First-principles data

| formula | system | method | rise of the departing fragment (at 14.5 fs) [Å] | rise of the departing fragment (at 28.95 fs) [Å] | rise of the departing fragment (at 41.56 fs) [Å] | rise of the departing fragment (at 57.33 fs) [Å] | rise of the departing fragment (at 76.38 fs) [Å] | rise of the departing fragment (at 94.59 fs) [Å] |
|---|---|---|---|---|---|---|---|---|
| rearranged form of bare monoclinic HfO2(001), then modified (O replaced by 2 Br: 0.9 per nm²) | recoil ejection of HfBr from the surface, kick along the outward normal to the group HfBr as a whole with ligands that it shared with its neighbours, which has 5 Hf-O and 2 Br-Hf bonds to the surface and whose Hf lies 1.92 Å below the highest atom, 1.06 nm² cell at 0 K, one trajectory after a recoil of 20.49 eV, the departing fragment being the kicked atoms with any ligands that hung on them, less any that have broken away | r2SCAN molecular dynamics | 0.56 | 1.08 | 1.50 | 2.01 | 2.58 | 3.04 |